Formula  Symmetry  experiment  Functional  Calculated E_g [eV]
NaAlTe2  Pna21  -  DFT-PBE  2.25
AgAuF6  R-3  -  DFT-r2SCAN  0.79
orthorhombic CaCu5As3  Cmcm  -  r2SCAN+rVV10  0.00
URuGa  P-62m  band gap 0 eV (ZrNiAl type, a metal, no gap)  DFT-r2SCAN  0.00